Computed values

Formula	System	Functional	Remark	¹⁷O QCC (C_Q) [MHz]
InGaZnO₄ in the amorphous phase	O atom (bonded to 1 In and 3 Zn; 3.73 Å from the defect) at interstitial H (charge -1; as a hydroxyl; nearest metals Zn at 2.3 Å, In at 2.4 Å, Zn at 2.4 Å, Zn at 2.5 Å and Zn at 2.8 Å)	HSE06 on r²SCAN geometries	such values missed their lab check; a learned potential made the glass; it may ionize in a larger cell; metals trap two of the electrons, and in HSE06 such forms are almost never as stable as charge +1; includes a lasting rearrangement of the glass	2.48